Formula & Space group & System & Theory & Remark & Result & expt. \\
\hline
orthorhombic ordered CdS0.4Te0.6 & Imm2 & (100) face, 8.8 Å film & GAM & doubtful: it includes the strain energy of another functional's geometry & surface energy 0.2 J/m2 & - \\
MoW3Cr2Pd2N2 & Fmmm & - & OFR2 & doubtful: it includes the strain energy of another functional's geometry & energy of mixing from Mo2CrPdN and W2CrPdN in the P4/mmm structure -2.100 meV/atom & - \\
monoclinic CdNaRbO2 & C2/c & (001) face, 9.6 Å film & HSE06 & - & computed smallest direct gap 2.486 eV & - \\
La3NiSn & P63/mmc & - & HISS & - & density of states within about 0.2 eV of the Fermi level 0.679 states/eV per atom & - \\
MgY3Pd4 & P4/mmm & - & r²SCAN+SOC & - & density of states within about 0.4 eV of the Fermi level 0.492 states/eV per atom & - \\
monoclinic ZnCu2SiS2Se2 & C2 & - & r2SCAN & - & shear modulus (Hill average) 34.76 GPa; Young's modulus (Hill average) 91.03 GPa; Poisson's ratio (Hill average) 0.309 & - \\
Ruddlesden–Popper Ti2Sr3O7 & I4/mmm & K substituting for Sr (K(Sr)) (12-fold site), 1 in 6 & LDA+U & - & computed widest gap near the Fermi level 2.206 eV; computed gap between filled and empty levels 0.000 eV & undoped Ti2Sr3O7 (layered perovskite, I4/mmm): band gap = 3.2 eV \\
trigonal Ta2SrBa3O9 & P-3m1 & - & OFR2 & - & formation energy -3.1 eV/atom & - \\
tetragonal IrFe3Sr4Si4 & P-4m2 & neutral Si vacancy (V(Si)) (next to 4 Fe), 24-atom cell & SOGGA & - & density of states within about 0.4 eV of the Fermi level 0.862 states/eV per atom; spin polarisation near the Fermi level -12.68 %; net spin moment of the cell 4.887 μB; largest spin moment on one atom 1.492 μB & - \\
monoclinic Ga2In3P4As & Cm & neutral P vacancy (V(P)) (site 2 of 4), 30-atom cell & mBJ & - & computed widest gap near the Fermi level 1.133 eV; computed gap between filled and empty levels 0.000 eV & - \\
CuAgSnS2Se & P21 & - & PBEsol & - & energy of mixing from Ag2SnS2Se and Cu2SnS2Se in the Cmc21 structure -1.349 meV/atom & - \\
monoclinic AlGaInTe3 & Cm & - & r²SCAN+D4 & doubtful: it includes the strain energy of another functional's geometry & energy of mixing from Ga2AlTe3 and In2AlTe3 in the C2/m structure 8.893 meV/atom & - \\
Sr3Cu2Ge3 & Cmcm & - & PET-OMat-S (machine-learned potential) & - & bulk modulus 43 GPa & - \\
AuY & - & (100)-cut slab, about 11 Å thick, with Ag for the outermost Au & PBEsol & - & work function 3.4 eV & - \\
rhombohedral Sr2AsCl & R-3m & - & PET-OMat-S (machine-learned potential) & - & shear modulus (Hill average) 17.25 GPa; Young's modulus (Hill average) 42.64 GPa; elastic constant C11 58.71 GPa; elastic constant C12 18.63 GPa; elastic constant C13 13.07 GPa; elastic constant C33 40.47 GPa & - \\
RbCl2F & P4/mmm & (110) surface, 8.4 Å film & EV93 & - & computed band gap 2.8 eV & - \\